{"compound": "Ba3Hf2S7", "space_group": "I4/mmm", "method": "PET-OMat-S (machine-learned potential)", "remark": "without LO-TO splitting", "highest optical phonon frequency at Γ [1/cm]": 365}
{"compound": "W-Ir-Ni compound W2Ir3Ni3", "space_group": "P-6m2", "method": "SevenNet-l3i5 (machine-learned potential)", "remark": "without LO-TO splitting", "highest optical phonon frequency at Γ [1/cm]": 242}
{"compound": "Co-Au-Sn compound Co2AuSn", "space_group": "P4/mmm", "system": "+2% biaxial strain parallel to (100), zero out-of-plane strain", "method": "PBEsol", "remark": "without LO-TO splitting", "highest optical phonon frequency at Γ [1/cm]": 217}
{"compound": "Ti-Co-Fe compound Ti6Co5Fe", "space_group": "Immm", "method": "MACE-MPA-0 (machine-learned potential)", "remark": "without LO-TO splitting", "highest optical phonon frequency at Γ [1/cm]": 301}